Calculated properties

Crystal, Symmetry, Case, Theory, Remark, Result
ferroelectric orthorhombic HfO₂, -, "pair made of the hydrogen interstitial and a substitutional nitrogen impurity at the oxygen site (Hᵢ–N_O), charge 0, at a 3-fold site of O, C1 symmetry, atom: the defect's H, with 1 N and 2 Hf as neighbours", DFT-r2SCAN, -, highest single-atom vibrational wavenumber with all other atoms frozen 3328 cm^-1; Einstein wavenumber along the intermediate principal axis (all other atoms fixed) 919 cm^-1; Einstein wavenumber along the softest principal axis (all other atoms fixed) 796 cm^-1
isolated neutral S–As diatomic system, -, "lowest electronic state found, relative to the separate atoms", scalar-relativistic Hartree-Fock, not checked against measurements, interaction energy ΔE_int at 0.5 Å 1059.4 eV; interaction energy ΔE_int at 0.6 Å 584.9 eV; interaction energy ΔE_int at 0.7 Å 338.5 eV; interaction energy ΔE_int at 0.8 Å 210.1 eV; interaction energy ΔE_int at 0.9 Å 137.0 eV; interaction energy ΔE_int at 1 Å 91.36 eV
Ta, Im3̄m, substitutional zirconium (ZrTa), RPBE, the same calculation in PBEsol missed its lab check, "elastic dipole P, with Pij = P δij (positive for expansion of the host) 4.6 eV"
Zr-substituted perovskite SrTiO₃ (1 Zr on Ti sites per 4 formula units), -, "(001) film at +3% biaxial strain, space group P1, pseudocubic axes a ≤ b", PBEsol on r²SCAN+rVV10 geometries, not checked against measurements; for one orientation of the dopants; its symmetry isn't settled, site-averaged aa component of the Ti Born effective charge tensor 5.63 e; mean titanium dynamical effective charge along the b axis 5.63 e; average c-axis Born charge of titanium 6.70 e; site-averaged aa component of the O Born effective charge tensor -2.79 e; mean oxygen dynamical effective charge along the b axis -2.79 e; average c-axis Born charge of oxygen -3.03 e
gaseous GaMe2Ph, -, name: dimethyl(phenyl)gallium, ωB97M-V without VV10//ωB97X-D3(BJ), -, permanent dipole moment (PDM) 0.03 D
the gas-phase reaction BH2OC(CH3)(CHC(CH3)(O)) → BHOC(CH3)(CHC(CH3)(O)) + H, -, -, optB88-vdW//PBE0-D3(BJ), not checked against measurements, molar reaction enthalpy at 298 K 247.7 kJ/mol
the reaction CH2C(C)C(C)CH* → CH2CC* + CHCC* on Ru(10-11), -, -, harmonic transition-state theory on optB88-vdW//rev-vdW-DF2, the same calculation in rev-vdW-DF2 missed its lab check on barriers, "decadic logarithm of the forward rate coefficient in s⁻¹ at 200 °C 5.1; decadic logarithm of the forward rate coefficient in s⁻¹ at 300 °C 6.7; decadic logarithm of the forward rate coefficient in s⁻¹ at 400 °C 7.7; log10(k_rev/s⁻¹) at 300 °C, per site at unit coverages 3.6"
alpha-AlF₃(112̄0), -, "reaction Al* + 3 F* + 3 Sn(acac)2(g) → Al vacancy + Al(acac)3(g) + 3 SnF(acac)(g) at a top Al atom (originally bonded to 5 F), 1.39 nm² cell", HSE06-D3(BJ)//r²SCAN+rVV10, r2SCAN+rVV10 missed its lab check on which materials etch, energy change of the overall reaction per etched atom 2.05 eV
α-Al₂O₃, -, "oxygen self-interstitial (Oᵢ), net spin 0 μB at charge 0 and 1 μB at charge -1", DD-r²SCAN, a lower electronic state was found; one charge is never the lowest (negative U); from an extrapolated curve; such values missed their lab check, "reorganisation energy λ for q = -1, starting at the q = 0 equilibrium geometry 4.97 eV; Huang–Rhys factor on the q = -1 potential energy surface, starting from the q = 0 structure 73"
Si₃₆O₇₅H₆ model of amorphous SiO₂ with a 1:6 OH-to-Si ratio, -, "reaction Si-OH + NH3 → Si-NH2 + H2O of one molecule with one Si-OH bond, at one 1.61 Å bond picked for a low transition state, with the attacked Si bonded to 4 O, and the leaving O to 1 H and 1 Si at an angle of 125° to the bond", PBE0-D3(BJ) on r²SCAN+rVV10 geometries, the glass is a bond-switching model, "computed Eg (Γ point, unreacted cell without the molecule) 8.08 eV; computed cell bandgap at the Γ point with the molecule adjacent, prior to reaction 7.73 eV; computed supercell bandgap at the Γ point in the transition state 6.44 eV; computed band gap Eg of the simulation cell (Γ point, product) 6.47 eV"
thermal ALD process for TaSi₂ with TaI₅ as the first precursor and Si₃H₈ as the second reactant on Si-terminated TaSi₂(101̄2), -, "doses: 10 Pa for 2 s then 100 Pa for 10 s, with 5 s purges", a mean-field microkinetic model on rev-vdW-DF2 (worse than guessing on published processes), "this model missed its lab check; growth from the precursor alone may be false; whether it grows is reversed if a metal atom can join or leave the film with one halogen; saturation is unsure, as dense layers rebuild the surface; no growth of TaSi2; that may be false, as this functional puts deposition too far uphill", net growth per cycle (GPC) of Si at 100 °C 0.00 atoms/nm²; net growth per cycle (GPC) of Ta at 100 °C 0.00 atoms/nm²
cyclo[CCCH2CH2CHCHCHCH2] adsorbed on Al/Ir-terminated IrAl(110), -, -, RPBE//rev-vdW-DF2, the same calculation in rev-vdW-DF2 missed its lab check, "E_f (vs. CH₄(g), H₂(g)) 10.11 eV"
TiF4 adsorbed on bare Mo(110), -, "coverage 0.89 per nm², intact", r²SCAN+rVV10, -, distortion energy of the surface on adsorption 0.30 eV; adsorbate preparation energy 3.31 eV; interaction energy of the strained adsorbate and surface in the distortion/interaction analysis -5.71 eV; non-local dispersion part of the adsorption energy -0.39 eV; zero-point energy change upon adsorption (ΔZPE) 0.01 eV; maximum harmonic frequency of the adsorbate 717 cm^-1
isolated neutral Ca–W diatomic system, -, "lowest electronic state found, relative to the separate atoms", scalar-relativistic MP2, "not checked against measurements; lacks spin-orbit coupling, which matters here", interaction energy ΔE_int at 1.6 Å 8.966 eV; interaction energy ΔE_int at 1.8 Å 3.790 eV; interaction energy ΔE_int at 2.2 Å 0.996 eV; interaction energy ΔE_int at 2.4 Å -0.087 eV; interaction energy ΔE_int at 2.6 Å -0.636 eV
near-interface Si dangling bond with two C and one N back-bonds at nitrided SiO₂ on 4H-SiC(112̄0), -, "0.6 Å into the 4H-SiC from interface 1, total charge 0, reaction: Si-H + NH3 → Si-NH2 + H2", r²SCAN + harmonic transition-state theory, "one path at one site in one model; only H's modes are counted, with one too many at the saddle; no tunnelling; not checked against measurements", "deuterium kinetic isotope effect (kH/kD) on the forward rate constant at 125 °C 2.3; deuterium kinetic isotope effect (kH/kD) on the forward rate constant at 400 °C 1.5; kinetic isotope effect on the reverse rate constant, kH/kD, at 125 °C 0.9; kinetic isotope effect on the reverse rate constant, kH/kD, at 400 °C 1.0"
anatase TiO2 with 2 N for O and 1 O vacancy in 8 formula units, -, "lowest arrangement found, stress-free, space group C2/m, the ideal anatase cell's axes a ≤ b, single domain at 0 K and fixed strain", r²SCAN+rVV10 with PBEsol's Born charges and ε∞, this method missed its lab check, "effective k value along b over ±1 MV/cm 59.5; induced dielectric polarization P_ind (E ∥ b, 1 MV/cm) 5.18 μC/cm²; stored energy density U under an electric field of 1 MV/cm along b 2.55 J/cm³"
H at the coincidence interface of Rh(111) with N-terminated TiN(111), -, "one solute atom per 1.00 nm², matched at 16:13 surface cells, rotated by 13.9°, TiN strained by -0.4% and -0.4%", RPBE, "the same calculation in r2SCAN missed its lab check; an idealized interface, with no sites tried inside the TiN", "Δ(2γ_int) per solute atom in the Rice-Wang model, solute on the TiN fracture surface (negative = embrittling) -1.41 eV"
amorphous In-Zn oxide (In:Zn = 2:1), -, "O atom (bonded to 1 In and 3 Zn; 3.89 Å from the defect) at an O vacancy (charge +2; the missing O was bonded to 1 In and 3 Zn; nearest metals Zn at 2.0 Å, Zn at 2.0 Å, Zn at 2.3 Å, In at 2.7 Å and In at 3.3 Å)", HSE06 on r²SCAN geometries, such values missed their lab check; a learned potential made the glass, ¹⁷O quadrupole coupling constant (C_Q) -1.17 MHz
interstitial F at the (103)[010] symmetric tilt grain boundary in C11b MoSi₂, -, one solute atom per 0.99 nm², DFT-PBEsol, not checked against measurements, "Δ(2γ_int) per solute atom in the Rice-Wang model, solute in the as-cleaved position (negative = embrittling) -4.62 eV"
solid C11H23ClGeN2 (SMILES CC(C)[N]1C(C(C)(C)C)=[N+](C(C)C)[Ge-]1[Cl]), -, "molecular crystal, space group C2/c, 4 formula units per primitive cell, an ordered model of a disordered crystal", PBE0-D4//rev-vdW-DF2, the same calculation in rev-vdW-DF2 missed its lab check on differences between like compounds, vibrationless sublimation energy Δ_subE at 0 K 96.4 kJ/mol; ΔH_sub(298 K) estimated as ΔE_static − 2RT 91.4 kJ/mol; dispersion component (D4) of the static energy of sublimation 95.4 kJ/mol
Zr2Si, I4/mcm, 0.2 at.% excess Zr, r²SCAN + dilute-defect thermodynamics, this method missed its lab check on diffusion in compounds; a lower path may exist, "total effective activation energy (vacancy formation plus migration) for diffusion perpendicular to the c axis by Si vacancies at 300 °C 5.96 eV; total effective activation energy Q for diffusion perpendicular to the c axis by the Si antisite/vacancy defect pair at 300 °C, sum of formation and migration terms 12.16 eV; total effective activation energy Q for diffusion perpendicular to the c axis by the Zr antisite/vacancy defect pair at 300 °C, sum of formation and migration terms 5.23 eV; effective activation energy for divacancy-mediated diffusion in the basal plane at 300 °C (formation + migration) 6.29 eV; effective activation energy of diffusion perpendicular to the c axis at 300 °C, Si interstitial mechanism, formation and migration included 7.49 eV; effective activation energy of diffusion perpendicular to the c axis at 300 °C, Zr interstitial mechanism, formation and migration included 5.56 eV"
gas-phase reaction CH3C(O)CHO → OCHCO + CH3, -, -, optB88-vdW//PBE0-D3(BJ), not checked against measurements, molar reaction enthalpy at 298 K 312.6 kJ/mol
isolated neutral Ag–Ta diatomic system, -, "lowest electronic state found, relative to the separate atoms", scalar-relativistic ωB97M-V, not checked against measurements, interaction energy ΔE_int at 0.4 Å 7708.7 eV; interaction energy ΔE_int at 0.45 Å 5326.7 eV; interaction energy ΔE_int at 0.5 Å 3756.4 eV; interaction energy ΔE_int at 0.6 Å 2018.4 eV; interaction energy ΔE_int at 0.7 Å 1152.5 eV; interaction energy ΔE_int at 0.8 Å 671.7 eV
gaseous Hf(NMe2)2(NEtMe), -, name: bis(dimethylamido)(ethylmethylamido)hafnium, PBE0-D3(BJ)//ωB97X-D3(BJ), not checked against measurements, vertical ionization energy 5.39 eV; adiabatic IE 5.19 eV
Ni substituting for Al at the Σ3 (111)[1-10] symmetric tilt grain boundary in CsCl-type NiAl, -, 7.04 solute atoms per nm², DFT-r2SCAN, -, shortest nickel-nickel distance 2.33 Å; minimum Ni-Al distance 2.76 Å; Bader charge on the nickel solute -0.23 e; normal expansion relative to the clean grain boundary -0.04 Å
"trimethyl(pyrrolidino)silane adsorbed on amorphous Si2N2O with 1.7 NH2, 3.4 OH and 3.4 NH per nm²", -, "coverage 0.85 per nm², intact", rev-vdW-DF2//r²SCAN+rVV10, "not checked against measurements; one small patch, and a learned potential made the glass; the surface is metastable, as it has a lower form", E_ads (negative for stable adsorption) -0.86 eV
M-phase (P21/c) ZrO₂ (011) film with 8 layers of metal ions and vacuum on both sides, -, "at -1.5% biaxial strain, bare", r²SCAN+rVV10, not checked against measurements, "specific surface energy (mean of both faces, relative to the equally strained crystal) 1.82 J/m^2; formation energy from unstrained monoclinic (P21/c) bulk 537.0 meV per cation; energy of the equally strained parent crystal relative to the unstrained bulk monoclinic (P21/c) phase 15.1 meV per cation; vacuum-level difference ΔE_vac between the two sides (absolute value) 0.00 eV"
(0001)-oriented SiC (4H polytype) with one OH bonded to each uppermost silicon atom, -, "band of the rock of CH3 bonded to Si (mixed with the antisymmetric Si-C stretch of CH3 bonded to Si; the 3rd highest in wavenumber of 3 such; 2 modes per cell) at the reacting site after the step O-H* + SiMe3(NMe2) → O-SiMe3* + HNMe2, 1.0 nm² cell", rev-vdW-DF2, not checked against measurements; an idealized termination; the product may have lower forms, IIR per cell (E ⊥ surface) 0.1 km/mol
underdense amorphous InGaZnO₄ of density 4.75 g/cm³, -, "In atom (bonded to 5 O at 2.09 to 2.22 Å) (the higher in coupling of 2 such), defect-free, quenched sample 2", LAK on r²SCAN geometries, "such values missed their lab check, which had only other elements; a learned potential made the glass", quadrupole coupling constant C_Q of ¹¹⁵In 175 MHz
CH₂C(ads) on TiN(100) with N/Ti termination, -, -, rev-vdW-DF2, this method missed its lab check, "E_f (vs. CH₄(g), H₂(g)) 3.25 eV"
a-In-Ga-Zn-O (In:Ga:Zn = 2:1:1) containing an H_i defect, -, "171-atom sample no. 7, Fermi level at the conduction band minimum, against ½H2", DFT-HSE06, a learned potential made the glass; not checked against measurements; includes a lasting rearrangement of the glass, "formation energy at the energetically preferred site for a hydroxyl beside a pair of trapped electrons, net charge -1 -0.17 eV"
amorphous In-Ga-Zn-O (In:Ga:Zn = 2:2:1), -, "O atom (bonded to 2 Ga and 1 Zn at 1.86 to 2.02 Å), defect-free, quenched sample 5", HSE06 on r²SCAN geometries, such values missed their lab check; a learned potential made the glass, ¹⁷O quadrupole coupling constant (C_Q) 3.68 MHz